LaFe5P3 [Cmcm, No. 63]
functional: PBEsol
ΔE_f: -0.77 eV/atom

MgNb2RuSe6 [Pm]
functional: r²SCAN+rVV10
ΔE_f: -0.94 eV/atom

GaAlO3 [Pna21]
functional: r2SCAN
ΔE_f: -2.67 eV/atom

FeNi2Ge2As [Pnma, No. 62]
functional: PBEsol
ΔE_f: -0.32 eV/atom

HgGeSb2 [Cmmm, No. 65]
functional: r²SCAN+rVV10
ΔE_f: 0.19 eV/atom

Ta2Nb6Ge [R-3]
functional: r2SCAN
ΔE_f: -0.08 eV/atom

NbSe [P21/m], no spin
functional: r²SCAN+rVV10
ΔE_f: -0.70 eV/atom

YMnScGaO6 [P31m, No. 157]
functional: r2SCAN
ΔE_f: -2.99 eV/atom

CaCuMgVSe4 [Pnma, No. 62]
functional: r2SCAN
ΔE_f: -1.19 eV/atom

Nb7C2 [C2/m, No. 12]
functional: r2SCAN
ΔE_f: -0.37 eV/atom

TiSnSi2Se6 [R3]
functional: r²SCANh
ΔE_f: -0.69 eV/atom

TiWN3 [C2/m, No. 12], treated as non-magnetic
functional: r2SCAN
ΔE_f: -1.03 eV/atom

CsMg(BF4)3 [R-3, No. 148]
functional: r2SCAN
ΔE_f: -3.28 eV/atom

Co8Sn [I4/mmm, No. 139]
functional: r2SCAN
ΔE_f: 0.10 eV/atom

V3ZnN [Cmcm]
functional: r2SCAN
ΔE_f: -0.65 eV/atom

ScCuSi [P-62m]
functional: r2SCAN
ΔE_f: -0.69 eV/atom

La(ClO2)(SO4) [P21/c, No. 14], treated as non-magnetic
functional: r²SCAN+rVV10
ΔE_f: -1.83 eV/atom

In2CrTe6 [P21/c]
functional: r²SCAN+rVV10
ΔE_f: -0.32 eV/atom

ZnHf2O5 [P63/mmc]
functional: r2SCAN
ΔE_f: -2.98 eV/atom

Cu2VO3 [P1, No. 1]
functional: r²SCAN+U
ΔE_f: -1.48 eV/atom

Zn2BeO3 [Cc, No. 9]
functional: r2SCAN
ΔE_f: -2.04 eV/atom

Zr3N4 [Cmcm, No. 63]
functional: r2SCAN
ΔE_f: -1.78 eV/atom

ScNiAg3Bi3 [P3m1]
functional: r²SCAN+rVV10
ΔE_f: -0.02 eV/atom

Nb2Mn3Fe [P63/mmc]
functional: r2SCAN
ΔE_f: -0.03 eV/atom

AgHf2O3(BO3) [Pbca, No. 61]
functional: r2SCAN
ΔE_f: -2.91 eV/atom

SiB4 [Cmc21, No. 36]
functional: r²SCAN+rVV10
ΔE_f: 0.12 eV/atom
expt.: SiB4 (R-3m): formation enthalpy -86.56 kJ/mol (298 K)

Ga2GeS [I-42d]
functional: r²SCAN+rVV10
ΔE_f: -0.37 eV/atom

Ni2Fe3AlO8 [Imma, No. 74]
functional: r2SCAN
ΔE_f: -1.83 eV/atom

AlB8 [Pm, No. 6]
functional: r2SCAN
ΔE_f: -0.02 eV/atom

Ti3Ta2N4 [P-3m1, No. 164]
functional: r2SCAN
ΔE_f: -1.61 eV/atom

Co2FeOsO6 [R3, No. 146]
functional: r²SCAN+U
ΔE_f: -1.36 eV/atom

NaNdO2 [I41/amd]
functional: r²SCAN+rVV10
ΔE_f: -2.92 eV/atom